{"formula": "IrTiGe", "sg": "P-62m, hexagonal", "case": "treated as non-magnetic", "xc": "r2SCAN", "D_calc [g/cm³]": 11.37, "E_coh [eV atom⁻¹]": 5.99, "DOS at EF [per eV per atom]": 0.78}
{"formula": "BiTlF4", "sg": "P4/mmm, tetragonal", "xc": "DD-r2SCANH with spin-orbit coupling", "DD-r2SCANH minimum direct gap minus fundamental gap [eV]": 0.56}
{"formula": "Sn4Cs7I3", "sg": "P-43m, cubic", "xc": "HSE06", "computed band gap [eV]": 1.46}
{"formula": "Cs2Ni2As4O11", "sg": "P1, triclinic", "xc": "r2SCAN+U", "maximum magnetic moment on an individual atom [μ_B]": 1.71, "net magnetization [T]": 0.00, "ferromagnetic stabilization energy relative to the lowest competing magnetic order [meV per magnetic atom]": -3}